| Formula | Symmetry | System | Method | Remark | Volume [Å³ per atom] |
|---|---|---|---|---|---|
| triclinic BaAg₂TiTeS₂Se | P1 | - | SevenNet-l3i5 (machine-learned potential) | - | 29.0 |
| SO2Cl2 | Fdd2 | at 1 GPa | MACE-MPA-0+D3(BJ) (machine-learned potential) | doubtful: it relaxed to a cell whose proportions differ from the given one's by over 8% | 20.7 |
| tetragonal Li₂BaAsP | I4mm | - | SCAN | - | 21.2 |
| YScSb | I4/mmm | - | PET-OMat-S (machine-learned potential) | - | 25.8 |
| rhombohedral CdZrO₃ (cadmium zirconate) | R3̄ | - | MACE-MPA-0 (machine-learned potential) | - | 13.9 |
| Y2CoGa8 | P4/mmm | - | PBEsol | - | 17.4 |
| tetragonal Sr₂Pd₃ZnGe₄ | P4̄m2 | -1% [001] uniaxial strain | HSE06 | - | 19.9 |
| tetragonal MgHg₂Be₂Se₅ | I4̄m2 | - | PET-OMat-S (machine-learned potential) | - | 24.1 |
| TaAu3 | Pmmn | - | vdW-DF2 | - | 19.5 |
| rhombohedral Ba₂IrAu | R3m | under biaxial strain of -1.2% in the (0001) plane | LDA | - | 34.0 |
| monoclinic ZrMo₂Se₄Te₂ | Cm | under biaxial strain of -1.5% in the (010) plane | r2SCAN+rVV10 | - | 23.5 |
| monoclinic Si₂C₃ | C2/m | -1% [100] uniaxial strain | PBEsol | - | 9.8 |